Simulation summary

Crystal & Symmetry & System & Theory & Density of states within about 0.2 eV of the Fermi energy [states/eV per atom] & Strain energy per atom [meV atom⁻¹] & Uniaxial stress (tension positive) [GPa] \\
\hline
tetragonal Ru$_2$IrNi$_2$Al$_5$ & No. 99 & +3% strain applied along the [100] axis & DFT (PBEsol) & 0.432 & 7.049 & 5.928 \\